DFT results

RPBE run on Ru-substituting Ti at the [001] symmetric tilt Σ5 (310) grain boundary in CsCl-type RuAl, one solute atom per 0.84 nm² (remark: not checked against measurements) finished: minimum segregation energy over all sites, relative to a substitutional site in bulk RuAl (negative if bound) = -1.42 eV
r2SCAN+rVV10 run on hydrogen-free silicon oxycarbide glass with 9 atomic percent carbon (simulated as Si42C10O64), one HCl molecule, at one cell's lowest site, centred 3.29 Å from the nearest atom of the undisturbed glass, closest contact H to O 2.17 Å, at rest (remark: the glass is a bond-switching model; for the intact gas, which may also react with the glass) finished: net molecular charge (Bader) = 0.01 e, bond length of the molecule = 1.289 Å, largest single-atom displacement of the glass network = 0.26 Å, distortion energy of the glass matrix = 0.02 eV
r2SCAN ΔSCF on HSE06 geometries run on SiO2 on Si(001) (model 2), Si atom (bonded to 4 Si at 2.34 to 2.39 Å; 2.3 Å from the defect's centre; 1.5 Å into the Si from the interface) at an O vacancy with added H (charge +1; 1.3 Å into the Si from the interface) in a stack (remark: atoms' shifts narrowly missed their lab check; one small model of the interface; the frozen core made Si's shifts 12% too large in test molecules) finished: ΔBE (Si 2p, same atom, with defect minus without) = -0.23 eV
PBEsol ΔSCF on r2SCAN+rVV10 geometries run on clean (100) surface of silicon with p(2×2) ordering of buckled dimers, surface Si atom (bonded to 3 Si, and to O of the adsorbate; 0.3 Å below the adsorbate-free surface's top heavy atom) beside the adsorbed product of the step MoO2Cl2 → MoO2Cl* + Cl*, coverage 0.85 per nm² (remark: its lab check passed, but had no case like this; the product may have lower forms; less sure, as electrons probably drifted into a level that the hole pulls down) finished: Si 2p3/2 XPS peak position on a binding-energy scale zeroed at the adsorbate-free surface's vacuum level and calibrated with one measured line = 105.14 eV, Si 2p3/2 core-level shift with respect to the substrate line = 0.80 eV
r²SCAN run on a-InGaZnO4 (cooling rate 3 K/ps), Ga atom (bonded to 4 O; 3.05 Å from the defect) at an O vacancy holding two H (charge 0; as two H on metals; the missing O was bonded to 1 In, 1 Ga and 1 Zn; nearest metals Zn at 2.1 Å, In at 2.1 Å, Zn at 2.7 Å, Ga at 3.0 Å and Ga at 3.1 Å) (remark: not checked against measurements; a learned potential made the glass; with the core hole its sign may differ) finished: Ga 1s XPS binding energy shift (initial-state approximation) referenced to the mean of all Ga sites in the defect-free film = -0.31 eV, initial-state gallium 1s core-electron binding energy minus that of the same atom without the defect = -0.51 eV
detailed balance with unit sticking on rev-vdW-DF2 run on CH3NH2 adsorbed on Al-terminated Al3Ta(110) (remark: this method missed its lab check on binding energies) finished: base-10 logarithm of the desorption rate constant in s⁻¹ at 200 °C = 5.8, base-10 logarithm of the desorption rate constant in s⁻¹ at 300 °C = 7.6, base-10 logarithm of the desorption rate constant in s⁻¹ at 400 °C = 8.8
ωB97M-V//ωB97X-D3(BJ) run on gas-phase dissociation AlMe2(OSiH3)⁺ → AlMe2 + SiH3O⁺ (rearranged) (remark: not checked against measurements) finished: D(0 K) = 2.89 eV
r2SCAN on r2SCAN+rVV10 geometries run on Ir(111), with a quarter layer of O in fcc hollows (2×2), intact adsorbed Cl2, coverage 0.98 per nm² (remark: at best metastable, as a reacted form is lower) finished: adsorbate-modified work function = 6.13 eV
PBE0-D3(BJ)/SMD//B3LYP-D4 run on Ge-Si bond oxidation in an aqueous medium with HOCl as the oxidizing agent (SiGe represented by a Ge(SiH3)(OH)2-SiH3 cluster), 3 further explicit waters, etchant at 1 mol/L, multistep oxidation (remark: this method missed its lab check) finished: ΔG(separated reactants → reactant complex) at 25 °C = 9.4 kJ mol⁻¹, G(TS1) − ΣG(isolated reactants) at 25 °C (Si–O bond formation and 2 H transfers) = 54.9 kJ mol⁻¹, relative Gibbs free energy of Int1 (bond unbroken, 25 °C, separated reactants = 0) = 36.4 kJ mol⁻¹, Gibbs energy of the second intermediate relative to the separated reactants (with the bond whole, 25 °C) = 30.3 kJ/mol, Gibbs energy of the third transition state relative to the separated reactants (Ge-O forms, Ge-Si breaks and O-Cl breaks, 25 °C) = 57.0 kJ/mol, Gibbs free energy change from the separated reactants to the product complex at 25 °C = -369.0 kJ mol⁻¹
optB88-vdW on rev-vdW-DF2 geometries run on bare (0001)-oriented cobalt surface, ordered monolayer of the sulfonic acid C4H10O3S (R-SO3H → RSO3* + ½ H2, R = butyl), 3.81 molecules per nm², 1 per cell (remark: this kind of calculation missed its lab check; such changes were mostly too negative; noisy by about 0.05 eV) finished: work function change upon coating = -0.49 eV
LAK + Boltzmann transport with a constant relaxation time run on La3Sn7 in Cmmm, r2SCAN structure, axes a < c < b (remark: the same calculation in r2SCAN missed its lab check on Hall coefficients for a constant mean free path) finished: ordinary Hall effect (OHE) coefficient in a weak a-axis magnetic field at 295 K (negative for electrons) = 2.11 ×10⁻¹⁰ m³/C, ordinary R_H (B ∥ b, B → 0, 295 K) = -4.98 ×10⁻¹⁰ m³/C, ordinary part of the weak-field Hall coefficient at 295 K for H//c (R_H < 0 if electron-like) = 10.2 ×10⁻¹⁰ m³/C, direction-averaged initial slope dρ_H/dB of the ordinary Hall resistivity at 295 K (negative if electron-like) = 2.46 ×10⁻¹⁰ m³/C
HSE06 run on α-AlF3 in R-3c, interstitial chromium (Cr(i)) (remark: a lower state may be missing; less sure for a partly filled d or f shell; a charge may not be stable; the host's gap may be too narrow; the guest may have taken a host atom's site; this method missed its lab check) finished: E(−/2−) - E_VBM = 10.48 eV, E_CBM - E(−/2−) = 0.05 eV
HSE06 run on interstitial hydrogen in amorphous indium gallium oxide (In:Ga = 1:5), mean over sites (remark: a learned potential made the glass; not checked against measurements) finished: lowest one-hop O–O proton transfer barrier, q = +1 = 0.80 eV
GGA-PBEsol run on Ti in P6_3/mmc, Si randomly substituted for Ti, 3.1 per 100 lattice sites finished: d_min(Si–Si) = 2.97 Å, smallest separation between any silicon atom and its nearest titanium neighbour = 2.66 Å, d_min(Ti–Ti) = 2.71 Å
HSE06 at r2SCAN's lattice run on wurtzite GaN in P63mc, F on N's site next to F on N's site, charge +2, C1 symmetry finished: ⟨d(F–Ga)⟩ (2 neighbors, defect F with the smaller minimum F–Ga distance) = 2.051 Å, average F–Ga bond length (2 bonds) for the defect F atom farther from its nearest Ga = 2.089 Å
GGA-PBEsol run on Nb in Im-3m, In on Nb's site (remark: this method makes the host too soft in shear; this method missed its lab check) finished: formation energy sensitivity to equibiaxial tensile strain in the (110) plane, ∂E_form/∂ε = -16 meV/%, formation energy change per unit tensile strain under [100] uniaxial stress = -10 meV/%
r2SCAN ΔSCF on r2SCAN+rVV10 geometries run on a-Si3N4 with 4.3 NH2 sites and 4.3 NH sites per nm² of surface, F atom (bonded to Hf; accepting an H bond from N; F-Hf 1.95 Å) of intact adsorbed HfF4, coverage 0.86 per nm² (remark: not checked against measurements; one small patch, and a learned potential made the glass; the surface is metastable, as it has a lower form) finished: F 1s BE shift (reference: F attached to Hf in HfF4 vapor) = -3.56 eV, initial-state F 1s chemical shift referenced to Hf-bonded F in the free HfF4 molecule = -2.16 eV, final-state contribution to the F 1s core-level shift relative to F bonded to Hf in gas-phase HfF4 = -1.40 eV
LDA on r2SCAN+rVV10 geometries run on N-doped 180° (010) domain wall (N on the O site) in the polar orthorhombic Pca2_1 phase of ZrO2, with the tetragonal pattern reversed and the polar layers in register, which is locally Pbca, charge -1, defect at (0.25, 0.25, 0.25) of the non-polar parent's cell, 4-fold O site, one defect per 54 Å² of wall, wall moving with oxygen crossing the cation plane (remark: not checked against measurements; uncorrected for its images' field, which can attract the wall) finished: energy barrier for the domain wall to step through the defect in the easier direction = 0.700 eV, harder-direction activation barrier for a domain-wall step across the defect = 0.713 eV, E_a for domain-wall motion past the defect (overall, easy direction) = 0.768 eV, highest overall energy barrier for domain-wall motion past the defect in the harder direction = 0.773 eV
LAK on r2SCAN geometries run on amorphous indium gallium zinc oxide with an atomic ratio of In:Ga:Zn = 4:2:3, Ga atom (bonded to 4 O; 2.43 Å from the defect) at interstitial H (charge -1; as a hydroxyl; nearest metals Ga at 2.4 Å, Zn at 2.5 Å, Ga at 2.8 Å, Ga at 2.9 Å and In at 3.0 Å) (remark: such values missed their lab check; a learned potential made the glass; it may ionize in a larger cell; metals trap two of the electrons, and in HSE06 such forms are almost never as stable as charge +1; includes a lasting rearrangement of the glass) finished: C_Q (e²qQ/h) of ⁷¹Ga = 9.5 MHz
PBE0-D3(BJ)//ωB97X-D3(BJ) run on ion-pair production in the gas phase (e + CHF=CF → CHFC⁺ + F⁻ + e), parent molecule: 1,2-difluorovinyl radical (remark: not checked against measurements) finished: minimum energy thermochemically required for the reaction at 0 K = 12.28 eV
r²SCAN run on α-Al2O3 in R-3c, C on Al's site, in its lowest form at each charge (remark: not checked against measurements) finished: relaxation volume ΔV_rel of the +1 charge state, Fermi energy at the valence band edge = 2.3 Å^3, relaxation volume in charge state +1 with the Fermi level at the conduction band minimum = 10.2 Å^3, linear strain dependence of the formation energy under in-plane biaxial tension on (001), defect charge +1, Fermi level pinned at the valence band edge = 132 meV/%, strain coefficient of the formation energy for uniaxial stress along [100], tension positive, charge state q = +1, E_F = VBM = 46 meV/%
PBEsol on rescaled r2SCAN geometries run on Mo3Al intermetallic in Pm-3n, isolated [111] nanowire with a diameter of 0.42 nm, made, 8 atoms per repeat, as Al2Mo6 (remark: not checked against measurements; partly reconstructed from the ideal cut) finished: excess energy with respect to bulk at 0 K = 2.679 eV/atom, (E − E_bulk)/A at 0 K (A the nominal surface area) = 3.04 J m⁻²
r2SCAN+rVV10 run on wurtzite AlN co-doped with Ca (16.7% of cation sites) and Zr (16.7% of cation sites), (0001) film at -1% biaxial strain, one quasi-random Al32Ca8Zr8N48 cell (remark: this method missed its lab check) finished: high-frequency dielectric constant perpendicular to the c axis = 5.11, high-frequency relative permittivity ε_∞ along c = 5.26
optB88-vdW//r2SCAN+rVV10 run on a-SiO2 (4.1 OH/nm²), reaction [C4H10O3P]* + Ru(PhEt)(Et-chd) → [C4H10O3P]Ru(PhEt)* + Et-chd (Ru(PhEt)(Et-chd) = (1-ethyl-1,4-cyclohexadiene)(ethylbenzene)ruthenium) at a full inhibitor layer of butylphosphonic acid (bound by BuPO3H2 + OH* → PC4H10O3* + H2O; 3.4 per nm²), less one molecule per cell,, 1.45 nm² cell (remark: not checked against measurements; a spectator ligand has slipped on or left its metal; one patch of a glass that a learned potential made; the separated products may be too high; the slab has a lower form) finished: reaction energy from the separated reactants to the separated products = 2.03 eV